orthorhombic ordered ZrSi0.5Ge0.5 in Pmn21, (100) surface plane, film thickness 11.5 Å; LDA (remark: doubtful: it includes the strain energy of another functional's geometry); surface energy: 2.0 J/m²
β-CsCl, (110) surface plane, film thickness 7.5 Å; PBE; mean distance to the nearest neighbour: 3.459 Å; distance between the film's outermost nuclei: 4.792 Å; shortest distance between two atoms: 3.458 Å
α-Si3N4, neutral Si vacancy (VSi) (site 2 of 2), nitrogen-rich, 28 atoms/cell; PBE+D3(BJ) (remark: doubtful: it includes the strain energy of another functional's geometry); defect formation energy: 8.4 eV
rhombohedral ordered Mg0.5Zn0.5O in R-3m, neutral Zn vacancy (VZn), simulation box of 32 atoms; PBEsol; net spin moment of the cell: 1.996 μB; largest spin moment on one atom: 0.239 μB
trigonal ordered Ga0.5Al0.5BN2 in P3m1, (11-20) surface plane, film thickness 7.2 Å; PBE0@PBE; ionization potential: 6.3 eV
monoclinic ordered Ga0.75Al0.25Sb in Cm; PBE; volume: 30 Å³ per atom
tetragonal Ta2HfC3 in I4/mmm, (001) surface plane, film thickness 13.5 Å; r2SCAN; work function: 3.6 eV
rhombohedral AlMg4Sb in R-3m, (11-20) surface plane, film thickness 9.4 Å; PET-MAD-S 1.6 (machine-learned potential); surface energy: 0.7 J/m²
WSSe, neutral S vacancy (VS) in a sheet, simulation box of 36 atoms; rSCAN (remark: doubtful); ionization potential: 5.9 eV
rhombohedral ordered In0.5Ga0.5Se0.5Te0.5 in R3m, substitutional Br on the Se site (BrSe), ε_biaxial = -2.4%, strain plane (0001) in the ordered-cell basis, doping level 1/7; PBE+D3(BJ) (remark: doubtful); substitution energy: 0.4 eV
Zn2SiO4 phase II, neutral Zn vacancy (VZn), simulation box of 28 atoms; PBEsol; net spin moment of the cell: 2 μB; largest spin moment on one atom: 0.177 μB
monoclinic ordered Ge0.7Si0.3 in Cm, neutral interstitial Ge (Ge_i), silicon-rich, 30 atoms/cell; PBEsol; defect formation energy: 3.0 eV